Formula, Space group, Method, Result
Rb3LiPb2O6, C2/m, r²SCAN+rVV10, G 37 GPa; elastic modulus 96 GPa
CaY2S4, I-42d, DFT-HSE06, calculated minimum direct band gap 3.12 eV